DFT results

Compound & Case & Functional & Average Bader charge per Sn atom [e] & Average Bader charge per Zr atom [e] & Average Bader charge per O atom [e] \\
\hline
Sn-doped antipolar orthorhombic Pbca ZrO$_2$ with 6.25% of the cation sites occupied by Sn & lattice-matched to the polar phase's (001) plane under -2% biaxial strain, own minimum-energy orientation, cation disorder from a single Zr$_{30}$Sn$_2$O$_{64}$ SQS & r2SCAN+rVV10 & 2.60 & 2.69 & -1.34 \\